Simulation summary

crystal; symmetry; case; theory; remark; result
Mo2 S1 Se3; -; two-dimensional crystal, in-plane strain: -1.5%, biaxial; Stillinger-Weber (force field); -; "strain energy per atom 5.881 meV/atom; average in-plane stress (tensile positive) -2.111 N/m"
Cu8O3S; P-42m; +2% uniaxial strain along [110], other dimensions held; DFT-PBEsol; doubtful; strain energy per atom 1.673 meV/atom